Simulation summary

a Si dangling bond (backed by three C) near the interface of SiO2 on 4H-SiC(11-20), 0.8 Å into the 4H-SiC from interface 2 / DFT-HSE06 (remark: one site in one model; this method failed its lab check) / trap energy ET − EV for the +1/0 transition, with EV of 4H-SiC: 1.69 eV / trap energy ET − EV for the 0/-1 transition, with EV of 4H-SiC: 2.94 eV